A C atom (in a molecule with no bond to the surface; bonded to 3 H and O; one of 3 alike) of intact adsorbed Si(nPr)(OMe)3 on amorphous SiO<sub>2</sub> with 4.1 Si-CH<sub>3</sub> groups/nm² (coverage 0.69 per nm²) was studied in r2SCAN+rVV10 (remark: one small patch, and a learned potential made the glass), where its interatomic distance between bonded C and H atoms equals 1.09 Å, its interatomic distance between bonded C and O atoms equals 1.42 Å and its height relative to the topmost heavy atom of the surface before adsorption equals 1.8 Å.